DFT results

one-shot HSE06 on r2SCAN+rVV10 orbitals and geometries gives a free-standing (001) film of 6 cation layers cut from tetragonal (P42/nmc) ZrO2 (indexed on a 3.6 × 3.6 × 5.2 Å cell, with 3 H2O taken up on each face per 26 Å² cell) (remark: not checked against measurements; the film left that phase as it relaxed, and what it became depends on the search) a surface excess energy per unit area relative to the parent crystal and gaseous H₂O at 0 K, averaged over both sides of -0.427 J m-2 and a total energy referenced to the bulk monoclinic (P21/c) crystal and isolated H₂O molecules at T = 0 K of -18.2 meV per cation.

LDA on r2SCAN+rVV10 geometries gives a slab model of the orthorhombic Pca21 Hf₀.₅Zr₀.₅O₂ (101) surface (free-standing, 8 cation layers) (spontaneous polarization along c, Hf/Zr/Hf/Zr plane sequence, top and bottom surfaces each with 3 H₂O added per 37 Å²) (remark: not checked against measurements; includes the effect of the field from its faces' net charge; it may have no barrier to the lower form; only metastable) a surface excess energy per unit area relative to the parent crystal and gaseous H₂O at 0 K, averaged over both sides of -0.265 J m-2 and a total energy referenced to the bulk monoclinic (P21/c) crystal and isolated H₂O molecules at T = 0 K of -32.7 meV per cation.